PET-OMAD-S+D3(BJ) (machine-learned potential) gives delafossite silver indium oxide (under biaxial strain of -1% in the (11-20) plane) a strain energy of 2.405 meV per atom and an average in-plane stress (σxx + σyy)/2 (tensile > 0) of -2.688 GPa. LDA predicts that trirutile-type MgBi2O6 (+3% [110] uniaxial strain) has a strain energy of 8.301 meV per atom and a uniaxial stress σ (positive in tension) of 6.709 GPa.